Calculated properties

the reaction Mo((CH3)3CN)2(N(CH3)2)2* → Mo((CH3)3CN)(N(CH3)2)2* + (CH3)3CN* on Mo(110) precovered with 9.1 O per nm², 1.75 nm² cell by r²SCAN+rVV10//rev-vdW-DF2 (remark: the same calculation in rev-vdW-DF2 missed its lab check on clean surfaces' barriers; the clean surface's cell may differ in width) -> energy of the transition state less that on the clean surface, both relative to the gas 1.64 eV
the reaction Ru(cymene)(chd)* → Ru(cyclo[CH2CHCHCHCHCH])(cymene)* + H* on Ru(0001) precovered with 3.8 NH per nm², 1.59 nm² cell, chd: 1,3-cyclohexadiene, cymene: p-cymene by r²SCAN+rVV10//rev-vdW-DF2 (remark: the same calculation in rev-vdW-DF2 missed its lab check on clean surfaces' barriers; it binds differently on the clean surface) -> energy of the transition state less that on the clean surface, both relative to the gas 0.87 eV